## Rh(CH2CHCHCH2) adsorbed on Rh(111)
rev-vdW-DF2 results
shortest Rh_ads–Rh_surf distance: 2.42 angstrom
d<sub>min</sub>(C–Rh), adsorbate C to surface Rh: 2.19 angstrom
longest C-C bond length in the adsorbate: 1.47 angstrom
maximum Rh–C bond distance in the adsorbate: 2.15 angstrom